Li2ZnB2O5 (Cm) was studied in DFT-HSE06, where its theoretical band gap equals 5.67 eV. Sr2CrOsO6 (R-3) (transition: Curie) was studied in r2SCAN+rVV10 fit to orders, Monte Carlo, where its Curie temperature by the fit to orders equals 634 K. As measured, Sr2CrOsO6 (R-3) has a Curie temperature of 725 K. thallium antimony sulfide (P2_1/c) was studied in DFT-r2SCAN, where its formation energy equals -0.41 eV per atom. TbCuZn (Pnma) was studied in DFT-PBE, where its formation energy equals -0.34 eV per atom. Within DFT-r2SCAN, Ba2Mn2CuAlP4 (P-4m2) is found to have a largest atomic moment of 3.65 μB, a magnetisation of 0.00 T and a lead of parallel spins over the best other order of -523 meV per magnetic atom. Within the Bethe-Salpeter equation (on r2SCAN's bands), rocksalt lithium chloride (Fm-3m) is found to have a binding energy of the lowest singlet exciton by the Bethe-Salpeter equation of 1.067 eV, a height of the first bright exciton above the lowest singlet of 0.000 meV, a separation of the lowest singlet from the first that isn't dark of 0.000 meV, a total oscillator strength of the first bright exciton of 43.42 per nm³, a best-polarised oscillator strength of the first bright exciton of 43.4 per nm³ and a height of the lowest singlet exciton above the lowest triplet of 234.4 meV. tricalcium magnesium disilicate (P2_1/c) was studied in DD-r2SCANH, where its theoretical band gap equals 8.65 eV. CsGeIBr2 (P4/mmm) was studied in r2SCAN+rVV10, where its formation energy equals -1.12 eV per atom. ε-molybdenum(VI) oxide was studied in DFT-r2SCAN, where its formation energy equals -2.04 eV per atom. As measured, MoO3 (orthorhombic MoO3 type, Pnma) has a formation enthalpy of -180.3 kcal/mol (298 K). Au2InBi2 (P63/mmc) (no spin) was studied in DFT-r2SCAN, where its formation energy equals -0.03 eV per atom. Within DFT-PBE, Cs3MgH5 (I4/mcm) is found to have a density of 3.12 g/cm³, an energy above competing phases of -4 meV/atom and a cohesive energy of 1.88 eV/atom. Within r2SCAN+rVV10, Na2CuAuBr6 (P1) is found to have a largest atomic moment of 0.42 μB and a magnetisation of 0.00 T.